Ta2NbMn3 (space group P4/mmm, #123); r²SCAN; elastic tensor component C11 488 GPa; elastic tensor component C12 126 GPa; elastic tensor component C13 126 GPa; elastic tensor component C33 486 GPa; elastic tensor component C44 92.0 GPa; elastic tensor component C66 92.4 GPa